Compound  Symmetry  Case  Method  Volume [Å^3/atom]
Al2Tl2SSe3  P3m1  -3% biaxial strain in the (0001) plane  HISS  21.8